Simulation summary

Task: estimate the transition-state theory on r²SCAN+rVV10 result for the reaction O-SiH2(NHtBu)* + NH3 → O-SiH2(NH2)* + tBuNH2 (co-reactant's ligand exchange; following O-H* + SiH2(NHtBu)2 → O-SiH2(NHtBu)* + tBuNH2; the grafted Si is bonded to one O of the surface) on silanol-terminated SiO2(101) in the α-cristobalite structure, α_OH = 4.9 OH/nm² (single silanols only) (surface cell area 1.63 nm²) (remark: this method missed its lab check on barriers; a higher saddle may lie on the way; a lower path may exist; the products lie above the transition state).
Answer: log10 of the rate of crossing the barrier in s⁻¹ (from the gas at 1 Torr, per free site, 100 °C) -1.7, log10 of the rate of crossing the barrier in s⁻¹ (from the gas at 1 Torr, per free site, 200 °C) -1.1, log10 of the rate of crossing the barrier in s⁻¹ (from the gas at 1 Torr, per free site, 300 °C) -0.7, log10 of the rate of crossing the barrier in s⁻¹ (from the gas at 1 Torr, per free site, 400 °C) -0.5, log10 of the rate constant of crossing the barrier in s⁻¹ (from the adsorbed state, 100 °C) 0.6 and log10 of the rate constant of crossing the barrier in s⁻¹ (from the adsorbed state, 200 °C) 2.9